Calculated properties

Within LDA, hexagonal WMoSe2Te2 (P-6m2) (under biaxial strain of +1.2% in the (0001) plane) is found to have an energy relative to the unstrained structure of 3.821 meV/atom and a mean biaxial stress (tension positive) of 2.349 GPa. layered caesium antimony iodide (under biaxial strain of +0.8% in the (0001) plane) was studied in SevenNet-l3i5 (machine-learned potential), where its energy relative to the unstrained structure equals 0.197 meV/atom and its mean biaxial stress (tension positive) equals 0.075 GPa. A two-dimensional crystal of TaW2S3Se3 was studied in PBEsol, where its work function Φ equals 5.45 eV. fcc calcium metal (Fm-3m) (-3% [001] uniaxial strain) was studied in SevenNet-0 (machine-learned potential), where its energy relative to the unstrained structure equals 1.423 meV/atom and its uniaxial normal stress (compression negative) equals -0.351 GPa.